Simulation summary

| Compound | Case | Method | Remark | Result |
|---|---|---|---|---|
| W_6 cluster on monolayer WS2 | lowest-energy structure lying parallel to the surface | r2SCAN+rVV10 | - | shortest W-W distance within the cluster 2.25 Å; shortest distance to a surface S atom 2.38 Å; net Bader charge on the cluster 1.49 e; net Hirshfeld spin moment on the cluster 0.4 μB; adhesion energy against the free cluster frozen in this shape (positive if bound) 5.43 eV |
| W_3 on unpassivated Si(100) p(2×2) (buckled-dimer reconstruction) | lowest-energy structure lying parallel to the surface | r2SCAN+rVV10 | an atom lies within the surface; the flat form isn't level | shortest W-W distance within the cluster 2.46 Å; shortest distance to a surface Si atom 2.47 Å; net Bader charge on the cluster 0.88 e; net Hirshfeld spin moment on the cluster 1.5 μB; adhesion energy against the free cluster frozen in this shape (positive if bound) 11.55 eV |
| adsorbed W cluster of size n = 5 on Ag(111) | most stable three-dimensional or standing geometry | r2SCAN+rVV10 | - | shortest W-W distance within the cluster 2.33 Å; shortest distance to a surface Ag atom 2.71 Å; net Bader charge on the cluster 0.98 e; net Hirshfeld spin moment on the cluster 0.5 μB; adhesion energy against the free cluster frozen in this shape (positive if bound) 7.34 eV |
| W_5 cluster on the clean TaC(100) surface | most stable three-dimensional or standing geometry | r2SCAN+rVV10 | the program warned about an electronic state | shortest W-W distance within the cluster 2.53 Å; shortest distance to a surface C atom 2.03 Å; net Bader charge on the cluster 0.72 e; net Hirshfeld spin moment on the cluster 0.0 μB; adhesion energy against the free cluster frozen in this shape (positive if bound) 14.81 eV |
| a 6-atom W cluster on monolayer WSe2 | lowest heaped or upright form | r2SCAN+rVV10 | - | shortest W-W distance within the cluster 2.40 Å; shortest distance to a surface Se atom 2.45 Å; net Bader charge on the cluster 1.20 e; net Hirshfeld spin moment on the cluster 0.0 μB; adhesion energy against the free cluster frozen in this shape (positive if bound) 4.59 eV |
| a 4-atom W cluster on TiN(111), with a full layer of NH in the places of the next N | lowest heaped or upright form | r2SCAN+rVV10 | an idealized termination | shortest W-W distance within the cluster 2.45 Å; shortest distance to a surface N atom 2.03 Å; net Bader charge on the cluster 2.76 e; net Hirshfeld spin moment on the cluster 0.0 μB; adhesion energy against the free cluster frozen in this shape (positive if bound) 9.60 eV |